Computed values

1. single Hf-for-Si substitution 0.6 Å beneath the terminating Ni layer of δ-Ni₂Si(100), axes b < a < c: rev-vdW-DF2 (remark: this method missed its lab check on pure metals; the clean slab may be magnetic) substitution energy E_sub (Hf on the Si site, elemental solid reference states) 0.94 eV
2. substitutional Cu atom in the top layer of Ru(10-10): r2SCAN+rVV10 on rescaled rev-vdW-DF2 geometries (remark: the same calculation in rev-vdW-DF2 missed its lab check on pure metals) substitution energy E_sub (Cu on the Ru site, elemental solid reference states) -0.22 eV, segregation energy relative to the equivalent site 4.6 Å below the surface (negative if this site is favored) -1.07 eV